Calculated properties

We ran r²SCAN on Ti2Cu2GeSi in Pmn21 and found that its E_form is -0.5 eV per atom.